First-principles data

Within r2SCAN meta-GGA, cadmium(II) telluride [F4̄3m, no. 216] (in uniaxial strain normal to (100), lateral lattice held) is found to have a small-strain longitudinal modulus of 52 GPa.

ZrN [Fm-3m] (in uniaxial strain normal to (110), lateral lattice held) was studied in r2SCAN meta-GGA, where its small-strain longitudinal modulus equals 459 GPa.